Computed values

Q: What does optB86b-vdW give for Rb2InBrCl2 (space group I4/mmm)?
A: The net magnetic moment is 0.00 μB/atom.